Simulation summary

ZrTiS2Se2 [Pm] by PBE+D3(BJ) → mean spacing of the layers 5.782 Å
3C-SiC [F-43m], (110) surface, 12.4 Å film, hydrogen-capped by hybrid DFT (HSE06) → ionization potential 5.70 eV
K2NbSbO6 [Fm-3m] by DFT (PBE) → lattice constant a 8.039 Å
WMoS3Se [Cm] by SevenNet-0+D3(BJ) (machine-learned potential) → volume 18.0 Å³ per atom
Pb5SnS3Se3 [P1], P substituting for S (PS) (next to 5 Pb and 1 Sn), 1 of 6 replaced by DFT (PBE) → calculated gap between filled and empty levels 0.000 eV
hcp Sc by LAK → density of states within about 0.4 eV of the Fermi level 1.546 states/eV per atom
Mo2SSe3 [P3m1], neutral S vacancy defect (VS), 24 atoms per supercell by hybrid DFT (HSE06) → calculated widest gap near the Fermi level 0.424 eV, calculated gap between filled and empty levels 0.424 eV
1T-SnSe2 [P-3m1], sheet, 1 layer by PBE+D3(BJ) → cleavage energy 0.36 J/m²